| Formula | Symmetry | Method | Result |
|---|---|---|---|
| Fe2RhPd | P4/mmm | r2SCAN | ρ × λ (worst axis) 9.50 ×10⁻¹⁶ Ω m²; current spin polarization 48 % |
| rhombohedral Th3Pd4 | R-3 | r2SCAN | ρ × λ (worst axis) 27.6 ×10⁻¹⁶ Ω m² |
| orthorhombic Sc4RhGa3 | Pmm2 | r2SCAN | ρ × λ (worst axis) 68.2 ×10⁻¹⁶ Ω m² |
| tetragonal La2PtGa10 | I4/mmm | r2SCAN | ρ × λ (worst axis) 51.6 ×10⁻¹⁶ Ω m² |
| Ti4TaBi | P-1 | r2SCAN | ρ × λ (worst axis) 37.1 ×10⁻¹⁶ Ω m²; current spin polarization 28 % |
| tetragonal La3PdIn12 | P4/mmm | r2SCAN | ρ × λ (worst axis) 28.4 ×10⁻¹⁶ Ω m² |
| tetragonal SrMgIn | P4/nmm | r2SCAN | ρ × λ (worst axis) 76.5 ×10⁻¹⁶ Ω m² |
| tetragonal BaAl3Si | I4mm | r2SCAN | ρ × λ (worst axis) 40.6 ×10⁻¹⁶ Ω m² |